Computed values

According to ωB97X-D3(BJ), gaseous SiF3(iPr-amd)⁻ (doublet, anion of: (N,N'-diisopropylacetamidinato)trifluorosilane) (remark: the ion is at best metastable) has a minimum Si–F distance between central atom and ligand of 1.646 Å, a largest Si–F separation between centre and ligand of 1.679 Å, a minimum Si–N distance between central atom and ligand of 1.776 Å, a largest Si–N separation between centre and ligand of 1.845 Å, a smallest F–Si–F valence angle of 92 degrees and a maximum F-Si-F angle of 107 degrees.

According to r2SCAN on r2SCAN+rVV10 geometries, a surface Si atom (bonded to 3 N, and to N of the adsorbate; 0.2 Å below the adsorbate-free surface's top heavy atom; Si-N 1.73 to 1.76 Å, Si-adsorbate N 1.81 Å) beside intact adsorbed SiH2(NEt2)2 on bare (0001) β-Si₃N₄ (surface coverage 0.67 nm⁻²) (remark: the surface is metastable, as it has a lower form; partly dissociated, with a bond stretched by over 18%; at best metastable, as a reacted form is lower) has a net Bader charge of the silicon atom in the ground state of 3.05 e and a q_Bader(Si) with the core hole (hole charge included) of 2.92 e.

At the r2SCAN+rVV10 level, a free-standing (001) film of 6 cation layers cut from antipolar orthorhombic (Pbca) ZrO2 (indexed on a 10.1 × 5.3 × 5.1 Å cell, bare, doped with 2 N for O and 1 O vacancy per 53 Å² cell, dopants in the outermost cation layer) (remark: not checked against measurements; includes a lasting rearrangement of the host; the k-mesh can miss a band edge) shows an ionization potential (IP) at the face nearest the dopants of 6.67 eV, an ionization energy I of the face farther from the dopants of 6.35 eV, an electron affinity of the surface near the dopants of 3.43 eV, an EA (far face) of 3.11 eV and a calculated energy gap (counting any surface states) of 3.24 eV.

At the HSE level, F substituting for O paired with C substituting for Si in quartz (silica) (P3₂21) (spin state with total moment 0 μB for defect charge +1 and 1 μB for defect charge 0, metastable form of the defect at charge 0) (remark: such barriers missed their lab check, and real ones can be far lower) shows a hole capture barrier Eb (classical, CCD, initial charge state q = 0) of 0.91 eV and a Marcus hole-capture barrier, q = 0 of 0.92 eV.

According to ωB97X-D3(BJ), the product complex for the gas-phase ligand-exchange reaction SiCl₃CH₃ + Al(CH₃)₃ → SiCl₂(CH₃)₂ + Al(CH₃)₂Cl (in the singlet electronic state) has a silicon–chlorine distance for the bond that the reaction cleaves of 3.72 Å, a Mayer bond index of the Si-Cl bond that the reaction cleaves of 0.03, an aluminum–carbon distance for the bond that the reaction cleaves of 3.93 Å, a Mayer bond index of the Al-C bond that the reaction cleaves of 0.00, a d(Si–C) for the bond formed by the reaction of 1.84 Å and a silicon-carbon bond order from Mayer analysis for the bond that the reaction forms of 1.19.

According to ωB97M-V//ωB97X-D3(BJ), the gas-phase dissociative electron attachment e⁻ + Si(GeH3)(NMe2)3 → Si(GeH3)(NMe2)2⁻ + NMe2 (remark: not checked against measurements) has a thermodynamic energy threshold E_thr at 0 K of 2.60 eV.

According to r2SCAN+rVV10, HfO₂ in the antipolar Pbca structure with a cation-site Sn doping level of 6.25% (Hf₃₀Sn₂O₆₄ SQS supercell, one configuration, matched to the polar phase's (111) plane at -2% biaxial strain, own lowest-energy orientation) (remark: not checked against measurements) has an energy above the polar Pca2_1 film of -28.0 meV per formula unit.

At the HSE level, Cr on B's site in BN (F-43m) (net spin 4 μB at charge -1 and 5 μB at charge -2) (remark: such values missed their lab check) shows a lattice relaxation energy in charge state -1, starting from the relaxed structure of charge state -2 of 0.43 eV, an electron–phonon coupling strength (Huang–Rhys factor) in charge state -1, from the geometry of charge state -2 of 3.6, an effective phonon energy ħΩ in charge state -1, along the -1/-2 configuration coordinate of 104 meV, a lattice relaxation energy in charge state -2, starting from the relaxed structure of charge state -1 of 0.42 eV, an electron–phonon coupling strength (Huang–Rhys factor) in charge state -2, from the geometry of charge state -1 of 3.6 and an effective phonon energy ħΩ in charge state -2, along the -1/-2 configuration coordinate of 103 meV.

At the PBE0-D3(BJ)/SMD//B3LYP-D4 level, the aqueous cleavage of the Si-N bond of SiCl(OH)2-NHSiH3 (a cluster model of nitride with leftover Cl) by HO2⁻ (keeping its O-O bond) (microsolvated by 3 extra waters, 1 mol/L etchant, associative route) (remark: this method missed its lab check; the change with temperature is unreliable; ωB97M-V's Si-N barriers are far below those from measured etch rates) shows a log₁₀(k_TST/s⁻¹) per bond (80 °C, [etchant] = 1 M) of 4.5.

At the r2SCAN+rVV10 on rescaled rev-vdW-DF2 geometries level, S substituted for one Ti atom 2.2 Å below the TiN(100) surface (structural relaxation displaces sulfur from the site) (remark: the same calculation in rev-vdW-DF2 missed its lab check on pure metals; run without spin, though it may be magnetic; metastable, as the impurity lies over 1 eV lower away from the site) shows a substitution energy of S for Ti (S referenced to gas-phase H₂S minus H₂, Ti to solid Ti) of 7.97 eV and an E_seg (vs. equivalent site 4.2 Å deep, negative when this site is preferred) of 0.18 eV.

At the r²SCAN level, an O atom (bonded to 4 In and 1 Zn; 3.16 Å from the defect) at an O vacancy holding one H (charge +1; as H on metal; the missing O was bonded to 2 In, 1 Ga and 1 Zn; nearest metals Ga at 1.9 Å, Zn at 2.1 Å, In at 2.3 Å, In at 2.7 Å and In at 3.2 Å) in amorphous mixed oxide of indium, gallium and zinc in the atomic proportions 3:2:1 (remark: not checked against measurements; a learned potential made the glass; without the cell's charged background, about 0.2 eV higher per unit of positive charge; with the core hole its sign may differ) shows an O 1s XPS binding energy shift (initial-state approximation) referenced to the mean of all O sites in the defect-free film of 0.22 eV and an O 1s binding energy shift without final-state effects, relative to the same atom in the absence of the defect of 0.04 eV.

At the HSE06 on r2SCAN geometries level, an In atom (neighbours O at 2.13, 2.22, 2.22 and 2.25 Å; H at 1.95 Å; nearest metal Zn at 3.15 Å; 1.95 Å from the defect) at an O vacancy with one H 3.6 Å away (charge 0; as H on metal; the missing O was bonded to 2 In and 2 Zn; the metals nearest to the vacant site are In at 1.9 Å, In at 2.2 Å, Zn at 2.3 Å, Zn at 2.5 Å and In at 3.5 Å) in amorphous mixed oxide of indium, gallium and zinc in the atomic proportions 1:1:4 (remark: a learned potential made the glass; it may ionize in a larger cell; this form is never the stable one in HSE06) shows a s-orbital spin population in the atom's PAW sphere of 0.040 electrons, a p-electron spin moment of the atom within its PAW sphere of 0.045 electrons and a d-orbital spin population in the atom's PAW sphere of 0.009 electrons.

According to r2SCAN+rVV10 on rev-vdW-DF2 geometries, an ordered monolayer of the aminosilane C10H17NSi (O-H* + R-SiMe2(NMe2) → O-SiMe2R* + HNMe2, R = phenyl) on hydroxylated α-Al₂O₃(11̄02) with terminal and bridging OH densities of 4.1 and 4.1 nm⁻² respectively (remark: this kind of calculation missed its lab check) has a surface coverage giving the lowest energy per molecule, out of 2.05 and 2.74 of 2.05 molecules/nm².

According to HSE, a regular Si-Si bond with added S near the interface of SiO2 on Si(001) (0.2 Å into the amorphous SiO2 from interface 2) (remark: one site in one model; one charge is only metastable; includes a wider rearrangement of the stack; this method missed its lab check) has a defect level (+2/0) above EV of silicon of -0.26 eV and a defect level (+1/0) above EV of silicon of -0.66 eV.

According to r2SCAN+rVV10, single-layer α-In₂Se₃-structured GaInTe₃ with atomic planes Te/Ga/Te/In/Te from the bottom up (centred-middle-anion AbCaB stacking, both metals sixfold, relaxed cell, referenced to the polar form with its fourfold metal below) (remark: not checked against measurements; the gap closes away from the polar form, so it's sensitive to the k-mesh) has an E − E_polar of 420.97 meV per 5-atom cell.

At the TASK level, the oxygen interstitial (O_i) in the vicinity of the SiO₂–4H-SiC(112̄0) interface (host a-SiO₂, depth from interface 1: 0.6 Å, bonded neighbors: 2 Si at q = +2, 2 Si at q = -2) (remark: one site in one model; shallow levels aren't counted; its rebonding leaves an atom further out short of a bond; the defect moves or rebonds away from this site; its depth differs with its charge) shows a favoured charge state with the Fermi energy at the 4H-SiC VBM of 2 e and a most stable charge state when EF lies at the CBM of 4H-SiC of -2 e.